the aqueous cleavage of the Ge-O bond of Ge(GeH3)3-OGeH3 (a cluster model of germanium's native oxide) by H3PO4, 3 further explicit waters, etchant at 1 mol/L, associative path by PBE0-D3(BJ)/SMD//B3LYP-D4 (remark: this method missed its lab check; the change with temperature is unreliable) -> log10 of the Eyring rate per bond in s⁻¹ (80 °C, 1 mol/L of etchant) 2.5, log10 of the Eyring rate per bond in s⁻¹ (160 °C, 1 mol/L of etchant) 2.6
the aqueous oxidation of the Ge-Si bond of Ge(OH)3-SiH3 (a cluster model of SiGe) by ClO⁻, 3 further explicit waters, etchant at 1 mol/L, multistep oxidation by LC-ωPBE-D3(BJ)/SMD//B3LYP-D4 (remark: this method missed its lab check; the change with temperature is unreliable; only the oxidant's O transfer was searched, and its Cl transfer may be much faster; ωB97M-V's barriers for Ge and SiGe are far above those from measured etch rates) -> log10 of the Eyring rate per bond in s⁻¹ (80 °C, 1 mol/L of etchant) 4.9
aqueous-phase scission of the indium–nitrogen bond in In(OH)$_2$(H$_2$O)-NHIn(OH)$_2$(H$_2$O) (a molecular model for InN) by HCl, via initial addition of the incoming ligand to the metal, 1 M etchant as a preformed complex, 3 added explicit waters by r2SCAN-D4/SMD//B3LYP-D4 (remark: this method missed its lab check; the change with temperature is unreliable; the metal has fewer neighbors than in many solids, so may react far more easily than its film; the metal may hold too few waters; ωB97M-V's barriers on metals are below measured ones; forms with a further bridge, which can be much lower, were left out) -> log10 of the Eyring rate per bond in s⁻¹ (80 °C, 1 mol/L of preassociated etchant) 4.6
H$_3$PO$_4$-promoted aqueous hydrolysis of the Si-H bond of the native-oxide-on-silicon model cluster Si(OSiH$_3$)(SiH$_3$)$_2$-H, microsolvated by 3 extra waters, 1 mol/L etchant, associative route by PBE0-D3(BJ)/SMD//B3LYP-D4 (remark: this method missed its lab check; the change with temperature is unreliable) -> log10 of the Eyring rate per bond in s⁻¹ (80 °C, 1 mol/L of etchant) -2.5, log10 of the Eyring rate per bond in s⁻¹ (160 °C, 1 mol/L of etchant) -1.6
NH$_3$-assisted hydrolysis of the Ge-H bond in Ge(GeH$_3$)$_3$-H, a Ge cluster model, in water, 3 additional explicit water molecules, 1 M etchant, direct pathway without adduct formation by ωB97M-V/C-PCM//B3LYP-D4 (remark: this method missed its lab check; the change with temperature is unreliable; ωB97M-V's barriers for Ge and SiGe are far above those from measured etch rates) -> log10 of the Eyring rate per bond in s⁻¹ (80 °C, 1 mol/L of etchant) -12.2
Si-N bond scission by aqueous NH$_3$ in Si(NHSiH$_3$)$_3$-NH$_2$ (a model cluster for Si3N4), microsolvated by 3 extra waters, 1 mol/L etchant, associative route by r2SCAN-D4/SMD//B3LYP-D4 (remark: this method missed its lab check; the change with temperature is unreliable; ωB97M-V's Si-N barriers are far below those from measured etch rates) -> log10 of the Eyring rate per bond in s⁻¹ (80 °C, 1 mol/L of etchant) 1.3
aqueous-phase rupture of the Si–O linkage in Si(OSiH$_3$)(OH)$_2$-OH, a cluster mimicking SiO$_2$, by a pair of HF molecules, 1 M pre-complexed etchant, +3 explicit H2O, associative route by LC-ωPBE-D3(BJ)/SMD//B3LYP-D4 (remark: this method missed its lab check; the change with temperature is unreliable) -> log10 of the Eyring rate per bond in s⁻¹ (80 °C, 1 mol/L of preassociated etchant) 1.9
hydrolysis of Si(OH)$_3$–GeH$_3$ (a cluster mimicking SiGe) at the Si–Ge bond promoted by H$_3$PO$_4$(aq), microsolvated by 3 extra waters, 1 mol/L etchant, associative route by PBE0-D3(BJ)/SMD//B3LYP-D4 (remark: this method missed its lab check; the change with temperature is unreliable; ωB97M-V's barriers for Ge and SiGe are far above those from measured etch rates) -> log10 of the Eyring rate per bond in s⁻¹ (80 °C, 1 mol/L of etchant) -1.4, log10 of the Eyring rate per bond in s⁻¹ (160 °C, 1 mol/L of etchant) -0.8
neutral Ge–Si bond hydrolysis in GeH$_2$(SiH$_3$)–SiH$_3$ (SiGe cluster model) in water, adduct-free direct route in pure H₂O, 4 explicit waters in addition to the reactants by r2SCAN-D4/SMD//B3LYP-D4 (remark: this method missed its lab check; the change with temperature is unreliable; a structure keeps a stray imaginary mode; ωB97M-V's barriers for Ge and SiGe are far above those from measured etch rates) -> log10 of the Eyring rate per bond in s⁻¹ (80 °C, in pure water) -17.8, log10 of the Eyring rate per bond in s⁻¹ (160 °C, in pure water) -13.5
Si–Ge bond cleavage in SiH(OH)$_2$-GeH$_3$ (a cluster model of SiGe) by NH$_2$O⁻ in aqueous solution, microsolvated by 3 extra waters, 1 mol/L etchant, associative route by PBE0-D3(BJ)/SMD//B3LYP-D4 (remark: this method missed its lab check; the change with temperature is unreliable; ωB97M-V's barriers for Ge and SiGe are far above those from measured etch rates) -> log10 of the Eyring rate per bond in s⁻¹ (80 °C, 1 mol/L of etchant) 5.8
aqueous-phase HF attack cleaving the Ge–N linkage of the GeF$_3$-NH$_2$ cluster representing an oxidized germanium nitride surface, microsolvated by 3 extra waters, 1 mol/L etchant, associative route by DLPNO-CCSD(T)/CBS//B3LYP-D4 plus ωB97M-V/SMD solvation (remark: this method missed its lab check; the change with temperature is unreliable) -> log10 of the Eyring rate per bond in s⁻¹ (80 °C, 1 mol/L of etchant) -1.0
Ge–O bond cleavage in Ge(OH)$_3$-OSiH$_3$, a cluster model of oxidized SiGe, via acidic hydrolysis with H$_3$O⁺ in aqueous solution, 1 further explicit water, etchant at 1 mol/L, associative path by DLPNO-CCSD(T)/CBS//B3LYP-D4 plus ωB97M-V/SMD solvation (remark: this method missed its lab check; the change with temperature is unreliable; with so few waters the barrier may be far off) -> log10 of the Eyring rate per bond in s⁻¹ (80 °C, 1 mol/L of etchant) 1.8, log10 of the Eyring rate per bond in s⁻¹ (160 °C, 1 mol/L of etchant) 2.3
aqueous cleavage of the Si-N bond of SiCl(OH)2-NHSiH3 (a cluster model of nitride with leftover Cl) by HF with HCl, 1 M pre-complexed etchant, +3 explicit H2O, associative route by r2SCAN-D4/SMD//B3LYP-D4 (remark: this method missed its lab check; the change with temperature is unreliable; ωB97M-V's Si-N barriers are far below those from measured etch rates) -> log10 of the Eyring rate per bond in s⁻¹ (80 °C, 1 mol/L of preassociated etchant) 5.1
the aqueous cleavage of the Ge-Ge bond of Ge(GeH3)(OH)2-GeH3 (a cluster model of germanium) by F⁻, 2 further explicit waters, etchant at 1 mol/L, associative path by ωB97M-V/C-PCM//B3LYP-D4 (remark: this method missed its lab check; the change with temperature is unreliable; ωB97M-V's barriers for Ge and SiGe are far above those from measured etch rates) -> log10 of the Eyring rate per bond in s⁻¹ (80 °C, 1 mol/L of etchant) -1.8
aqueous cleavage of the Ge-H bond of Ge(GeH3)3-H (a cluster model of germanium) by acid hydrolysis with H3O⁺, 3 additional explicit water molecules, 1 M etchant, direct pathway without adduct formation by ωB97M-V/C-PCM//B3LYP-D4 (remark: this method missed its lab check; the change with temperature is unreliable; ωB97M-V's barriers for Ge and SiGe are far above those from measured etch rates) -> log10 of the Eyring rate per bond in s⁻¹ (80 °C, 1 mol/L of etchant) -11.7, log10 of the Eyring rate per bond in s⁻¹ (160 °C, 1 mol/L of etchant) -8.8
the aqueous cleavage of the Zr-N bond of ZrF3-NH2 (a cluster model of the oxidised surface of a nitride of Zr) by HCl, 3 further explicit waters, etchant at 1 mol/L, its parts already together, a path on which the metal first binds the new group by ωB97M-V/C-PCM//B3LYP-D4 (remark: this method missed its lab check; the change with temperature is unreliable; the metal has fewer neighbors than in many solids, so may react far more easily than its film; the metal may hold too few waters; ωB97M-V's barriers on metals are below measured ones) -> log10 of the Eyring rate per bond in s⁻¹ (80 °C, 1 mol/L of preassociated etchant) 7.1